{"formula": "CH2F2 adsorbed on amorphous SiO2 with 4.1 OH per nm²", "case": "coverage 0.69 per nm², intact", "xc": "r2SCAN+rVV10", "remark": "one small patch, and a learned potential made the glass; the surface is metastable, as it has a lower form", "shortest hydrogen bond (O-H···F, from the surface's H to the acceptor) [Å]": 2.00, "largest change in C-F bond length on adsorption [Å]": 0.013, "largest change in C-H bond length on adsorption [Å]": -0.003}
{"formula": "imidazole adsorbed on β-Si3N4(0001) with 6.0 NH2 and 6.0 NH per nm²", "case": "coverage 0.67 per nm², intact", "xc": "r2SCAN+rVV10", "shortest hydrogen bond (N-H···N, from the adsorbate's H to the acceptor) [Å]": 1.92, "largest change in N-H bond length on adsorption [Å]": 0.025}